Calculated properties

At the HSE06+D3 level, CuHg2GaTe4 [I-42m] shows a total magnetic moment per atom of 0.00 Bohr magnetons per atom.
At the r²SCAN level, Al2Ag2Te3S [C2] shows a total magnetic moment per atom of 0.00 Bohr magnetons per atom.